{"formula": "Sc₅MgPt₄", "sg": "P4/mmm", "xc": "r2SCAN", "ρλ along the worst axis [×10⁻¹⁶ Ω m²]": 30.3}